DFT results

According to r2SCAN+rVV10 fit to orders, KCrSe₂ (No. 166) has a magnon bandwidth from energy mapping of 75 meV, a Curie–Weiss temperature Θ_CW from exchange parameters fitted to magnetic orderings of 288 K and a MFA Curie temperature from a fit to different magnetic orderings of 288 K. According to r2SCAN+rVV10 fit to orders, MnNBr (No. 59) has a magnon bandwidth from energy mapping of 98 meV, a Curie–Weiss temperature Θ_CW from exchange parameters fitted to magnetic orderings of 337 K and a mean-field magnetic transition temperature from exchange constants fitted to the energies of spin configurations of 337 K.